Crystal  System  Functional  Remark  Initial-state O 1s binding-energy shift (relative to its element's mean in the defect-free film) [eV]  Initial-state O 1s binding-energy shift (relative to the same atom without the defect) [eV]
amorphous Ga-Zn oxide (Ga:Zn = 2:1)  O atom (bonded to 1 Ga and 2 Zn; 3.05 Å from the defect) at an O vacancy (charge 0; the missing O was bonded to 2 Ga and 1 Zn; nearest metals Ga at 1.5 Å, Ga at 1.6 Å, Zn at 3.3 Å, Ga at 3.3 Å and Ga at 3.5 Å)  DFT-r2SCAN  not checked against measurements; a learned potential made the glass; with the core hole its sign may differ  -0.85  0.12
indium gallium oxide (amorphous, 1 In per 5 Ga)  O atom (bonded to 1 In and 3 Ga; to 1 In and 2 Ga without the defect; 2.28 Å from the defect) at an O vacancy (charge 0; the missing O was bonded to 3 Ga; nearest metals Ga at 1.4 Å, Ga at 1.8 Å, Ga at 2.2 Å, Ga at 3.4 Å and Ga at 3.4 Å)  DFT-r2SCAN  not checked against measurements; a learned potential made the glass; with the core hole its sign may differ  0.20  0.32